Simulation summary

| Compound | Case | Functional | Remark | Result |
|---|---|---|---|---|
| gaseous NbO(OH)3 | name: trihydroxooxoniobium | ωB97M-V//ωB97X-D3(BJ) | not checked against measurements | IE_v 11.80 eV; adiabatic ionisation energy 10.30 eV; electron affinity (adiabatic) 0.23 eV; anion vertical detachment energy 1.40 eV |
| gaseous ZnMe2(PMe3) | name: dimethyl(trimethylphosphine)zinc | PBE0-D3(BJ)//ωB97X-D3(BJ) | not checked against measurements | IE_v 7.95 eV; adiabatic ionisation energy 7.02 eV |
| gaseous SbH2(iPr) | name: dihydrido(isopropyl)antimony | PBE0-D3(BJ)//ωB97X-D3(BJ) | not checked against measurements | IE_v 8.71 eV; adiabatic ionisation energy 8.26 eV |
| gaseous SiCl3(OPh) | name: trichloro(phenoxy)silane | ωB97M-V//ωB97X-D3(BJ) | not checked against measurements | IE_v 9.09 eV; adiabatic ionisation energy 8.51 eV; electron affinity (adiabatic) 0.49 eV; anion vertical detachment energy 2.66 eV |
| gaseous GaCl(NMe2) | name: chloro(dimethylamido)gallium | ωB97M-V//ωB97X-D3(BJ) | not checked against measurements | IE_v 8.45 eV; adiabatic ionisation energy 7.21 eV; electron affinity at the fixed neutral geometry 1.74 eV; electron affinity (adiabatic) 2.41 eV; anion vertical detachment energy 2.96 eV |
| gaseous WClBr4 | name: tetrabromochlorotungsten | ωB97M-V//ωB97X-D3(BJ) | not checked against measurements; far from the other functionals | IE_v 8.74 eV; adiabatic ionisation energy 8.58 eV; electron affinity (adiabatic) 3.71 eV; anion vertical detachment energy 3.84 eV |
| gaseous W(NH2) | name: amidotungsten | B2GP-PLYP-D3(BJ)//ωB97X-D3(BJ) | not checked against measurements; a ground state's spin is unsure | IE_v 6.83 eV; adiabatic ionisation energy 6.83 eV; electron affinity at the fixed neutral geometry 0.35 eV; electron affinity (adiabatic) 0.46 eV |
| gaseous GaCl2(NMe2) | name: dichloro(dimethylamido)gallium | ωB97M-V//ωB97X-D3(BJ) | - | IE_v 8.81 eV |
| gaseous OsI4 | name: osmium tetraiodide | r2SCAN-D4//ωB97X-D3(BJ) | not checked against measurements | IE_v 7.69 eV; electron affinity (adiabatic) 3.04 eV |
| gaseous SiBr3 | name: tribromosilyl radical | PBE0-D3(BJ)//ωB97X-D3(BJ) | not checked against measurements | IE_v 8.73 eV; electron affinity at the fixed neutral geometry 2.07 eV; electron affinity (adiabatic) 2.99 eV; anion vertical detachment energy 3.69 eV |
| gaseous NFBr2 | name: dibromofluoroamine | r2SCAN-D4//ωB97X-D3(BJ) | this method's mean absolute error is over its lab check's limit | IE_v 10.21 eV |
| gaseous AlCl(OH2) | name: aquachloroaluminium | PBE0-D3(BJ)//ωB97X-D3(BJ) | not checked against measurements | IE_v 8.28 eV; adiabatic ionisation energy 7.49 eV; electron affinity (adiabatic, anion in loosely held pieces) 0.37 eV; vertical detachment energy of the anion (weakly bound fragments) 0.82 eV |
| gaseous SiMe2I | name: iododimethylsilicon | B2GP-PLYP-D3(BJ)//ωB97X-D3(BJ) | not checked against measurements | IE_v 7.56 eV; adiabatic ionisation energy 6.58 eV; electron affinity at the fixed neutral geometry 0.91 eV; electron affinity (adiabatic) 1.73 eV; anion vertical detachment energy 2.35 eV |
| gaseous P(SH)3 | name: tris(sulfanyl)phosphine | CCSD(T)//ωB97X-D3(BJ) | not checked against measurements | IE_v 8.85 eV; adiabatic ionisation energy 8.49 eV; electron affinity (adiabatic, anion in loosely held pieces) 1.26 eV; vertical detachment energy of the anion (weakly bound fragments) 1.93 eV |
| gaseous SiH | name: silylidyne radical | PBE0-D3(BJ)//ωB97X-D3(BJ) | not checked against measurements | IE_v 8.07 eV; electron affinity at the fixed neutral geometry 1.33 eV; anion vertical detachment energy 1.34 eV |
| gaseous TiH | name: titanium monohydride | CCSD(T)//ωB97X-D3(BJ) | not checked against measurements | IE_v 6.57 eV; adiabatic ionisation energy 6.56 eV; electron affinity at the fixed neutral geometry 0.80 eV; electron affinity (adiabatic) 0.83 eV; anion vertical detachment energy 0.86 eV |